* O$_{5}$OsRb$_{2}$ [Pnma, No. 62]: DFT (r2SCAN) rigidity modulus 14 GPa, modulus of elasticity in tension 34 GPa
* Ca$_{2}$HfO$_{4}$(111) [Pbam, No. 55]: G0W0 from r²SCAN, with the vacuum from r²SCAN ionisation energy of the most stable surface (G₀W₀) 6.56 eV, EA (G0W0, most stable surface) 0.29 eV
* Ca$_{7}$LaO$_{32}$SbW$_{7}$(102) [P$\bar{4}$, No. 81]: DFT (r2SCAN) surface energy per unit area 0.8 J/m2
* Mn$_{2}$O$_{14}$P$_{4}$Si [C2/c, No. 15]: r²SCAN+U total magnetic moment per atom 0.0 μB/atom